DFT results

compound  space group  functional  remark  excess enthalpy over a mechanical mixture of I4mm BaPtSnGe₂ and I4mm BaPtSbGe₂ [meV/atom]
orthorhombic Ba₂Pt₂SnSbGe₄  Amm2  WC  doubtful: it includes the strain energy of another functional's geometry  0.982